DFT results

## Sb on B's site in free-standing monolayer h-BN
rev-vdW-DF2 results
most stable charge with Fermi level in mid gap: 0.00 e

## zinc-blende GeSi, B(i), an ordered alloy, charge 0, spin 1/2, about Cs symmetry, nucleus: Si with 1 B at 1.95 Å and 3 Ge at 2.38 to 2.45 Å, 3.31 Å from the atom with the most spin
r2SCAN on HSE06 geometries results
remark: this charge is never the stable one
net spin on the atom (in its Voronoi cell): 0.022 electrons

## wurtzite AlN with In on 8.33% of the cation sites, with the dopants filling adjacent basal planes in turn, stress-free, Al44In4N48 cell, uniform polarization reversal through the layered hexagonal structure
LDA results
remark: not checked against measurements
switching barrier: 241.7 meV per formula unit
energy of the reversed state relative to the start, with the dopants left in place: 0.0 meV per formula unit
spontaneous polarization (half the charge switched along c): 134.6 μC/cm²

## amorphous InGaZnO4 cooled from the melt at 3 K/ps, Zn atom (neighbours O at 1.94, 1.94, 1.99 and 2.05 Å; H at 2.13 Å; nearest metal Zn at 2.81 Å; 2.13 Å from the defect) at interstitial H (charge 0; as H on metal; nearest metals Zn at 1.8 Å, Zn at 2.1 Å, In at 2.6 Å, Zn at 2.8 Å and In at 3.1 Å)
LAK on r2SCAN geometries results
remark: a learned potential made the glass; the structure isn't a minimum in HSE06; the isotropic part lacks core polarization; this form is never the stable one in HSE06
isotropic ⁶⁷Zn hyperfine coupling: -24.9 MHz
principal ⁶⁷Zn hyperfine value (smallest in size): -20.8 MHz
principal ⁶⁷Zn hyperfine value (middle in size): -25.7 MHz
principal ⁶⁷Zn hyperfine value (largest in size): -28.2 MHz

## periclase (magnesium monoxide), H(i)-Vac(Mg) complex, charge -1, atom: O with 1 H at 0.99 Å and 5 Mg at 2.16 to 2.23 Å, 1.0 Å from the defect
r²SCAN results
Bader charge of O (ground state): -1.57 e
change in the Bader charge of O (from the perfect crystal): 0.10 e

## amorphous SiO2 with 4.1 OH per nm², reaction O-H* + HfCp(NMe2)3 → O-Hf(C5H5)(NMe2)2* + HNMe2 (HfCp(NMe2)3 = (cyclopentadienyl)tris(dimethylamido)hafnium) at a full inhibitor layer of benzotriazole (bound by benzotriazole + OH* → C6H4N3* + H2O; 2.1 per nm²), 1.45 nm² cell
optB88-vdW//r2SCAN+rVV10 results
remark: not checked against measurements; one patch of a glass that a learned potential made; the slab has a lower form
reaction energy (from the separated reactants to the adsorbed products): -2.04 eV
reaction energy (from the separated reactants to the separated products): -1.57 eV

## isolated neutral Co–Se atom pair, lowest electronic state found, interaction energy divided by the bare nuclear Coulomb repulsion
scalar-relativistic r2SCAN results
remark: not checked against measurements
screening function (0.6 Å apart): 0.0370
screening function (0.7 Å apart): 0.0251
screening function (0.8 Å apart): 0.0170

## a 2-atom Au cluster on bare θ-TaN(0001), ending in Ta, lowest form found, unreacted with the surface
PBEsol results
remark: the same calculation in r2SCAN+rVV10 missed its lab check
binding energy per atom against isolated adatoms (positive if bound): -0.01 eV
energy to detach one atom as an isolated adatom: -0.03 eV
energy per atom relative to the bulk metal: -0.86 eV
binding energy per atom against free atoms (positive if bound): 4.59 eV

## non-crystalline Al2O3 carrying 7.2 OH per nm² of surface, Cl atom (bonded to Si; Cl-Si 2.21 Å; one of 2 alike) of intact adsorbed Si2Cl6, adsorption density 0.90 nm⁻²
PBEsol ΔSCF on r2SCAN+rVV10 geometries results
remark: not checked against measurements; one small patch, and a learned potential made the glass; the surface is metastable, as it has a lower form; a bond of the surface opens
core-level Cl 2p3/2 binding-energy shift (relative to Cl bonded to Si in gaseous Si2Cl6): -2.61 eV

## SiHCl(a) → SiH(a) + Cl(a) on the Rh(211) facet
rev-vdW-DF2 results
remark: this method missed its lab check; no saddle, as the path falls straight to the products; the top lies below the separated reactants or products
energy of the proposed path's top above the adsorbed reactant: -0.05 eV

## a-Al2O3 on a-InGa3Zn2O8, Al atom (bonded to 4 O at 1.81 to 2.23 Å; 1.6 Å from the defect's centre; 3.7 Å into the amorphous Al2O3 from the interface) at an O vacancy (charge 0; 5.2 Å into the amorphous Al2O3 from the interface) in a stack
HSE06 ΔSCF results
remark: atoms' shifts narrowly missed their lab check; one small model of the interface; the frozen core made Al's shifts 12% off in test molecules
core-level Al 2p binding-energy shift (relative to the same atom without the defect): -1.11 eV

## a-InGaZnO (In:Ga:Zn = 3:1:2), Zn atom (bonded to 4 O at 1.92 to 2.09 Å), pristine, quenched model 5
LAK on r2SCAN geometries results
remark: such values missed their lab check; a learned potential made the glass
quadrupole coupling C_Q of ⁶⁷Zn: -22.4 MHz